rev-vdW-DF2 run on S₂Ta, 2D slab finished: electronic DOS in a window of about ±0.2 eV centered on the Fermi energy = 0.752 states/eV per atom
LDA run on S₂V, 2D slab finished: electronic DOS in a window of about ±0.2 eV centered on the Fermi energy = 0.965 states/eV per atom, largest single-site spin moment (m_max) = 0.000 Bohr magnetons
PBE run on HfSeTe, sheet, two layers, parallel, Te over Te finished: electronic DOS in a window of about ±0.2 eV centered on the Fermi energy = 0.202 states/eV per atom
PBE run on NbS2, sheet, two layers, parallel, S over Nb finished: electronic DOS in a window of about ±0.2 eV centered on the Fermi energy = 0.578 states/eV per atom